r2SCAN predicts that Ca₄Ti₃SnSi₄O₂₀ in P1̄ has a formation energy of -3.18 eV/atom.
r2SCAN predicts that Sr₅Hf₃F₂₂ in P2₁2₁2 has a formation energy of -4.21 eV/atom.
r2SCAN+U predicts that Ca₂PuRuO₆ in P2₁/c has a formation energy of -2.75 eV/atom.
r2SCAN+rVV10 predicts that CsH₂I in Pmmn has a formation energy of -0.88 eV/atom.
r2SCAN+rVV10 gives SeBr₃Cl in Pmn2₁ a formation energy of -0.20 eV/atom.
r2SCAN gives TaMnGe in P6̄2m a formation energy of -0.34 eV/atom.
r2SCAN+rVV10 predicts that Ba₂BiSb₂ in P4/mbm has a formation energy of -0.97 eV/atom.
r2SCAN+U predicts that NiFeCrO4 in P4122 has a formation energy of -1.85 eV/atom.